Calculated properties

RbSnGeTe3 (Cmcm); r²SCAN+rVV10; wavelength (dip in reflectance) 720 nm; reflectance (dip in reflectance) 32 %
intermetallic CuZn2Ga (P4/mmm); r2SCAN; wavelength (dip in reflectance) 540 nm; reflectance (dip in reflectance) 71 %